## CsCl-type LaAg
DFT-r2SCAN results
shear modulus: 18 GPa
E-modulus: 48 GPa

## orthorhombic Pt2Al intermetallic (Pmma)
DFT-r2SCAN results
shear modulus: 95 GPa
E-modulus: 250 GPa

## hexagonal ScPdSn intermetallic (P-62c)
r²SCAN+rVV10 results
shear modulus: 57 GPa
E-modulus: 148 GPa

## cubic NaYOsH6 (sodium yttrium osmium hydride) (F-43m)
DFT-r2SCAN results
shear modulus: 48 GPa
E-modulus: 119 GPa